YCuO3 (R-3c) was studied in HSE, where its average altermagnetic splitting ⟨ΔE⟩ from HSE06 equals 0.026 eV.